Calculated properties

MgTiPt2 (Fm-3m), (331) surface by DFT-PBEsol → work function 4.18 eV
(201) Zr$_{10}$C$_9$ surface (C2/c) by DFT-r2SCAN → work function 3.57 eV